Calculated properties

Q: What does r²SCAN give for Ir8V2Nb3Ta3Ge8 in No. 6?
A: The site magnetic moment (max.) is 1.90 μ_B, the J_s is 0.00 T, the unsigned degree of spin polarisation at E_F is 0.00 % and the lowest energy among non-FM spin configurations, referenced to FM is -9 meV per magnetic atom.

Q: What does r²SCAN give for TiSe in No. 194?
A: The site magnetic moment (max.) is 1.02 μ_B, the J_s is 0.00 T, the unsigned degree of spin polarisation at E_F is 0.00 % and the lowest energy among non-FM spin configurations, referenced to FM is -47 meV per magnetic atom.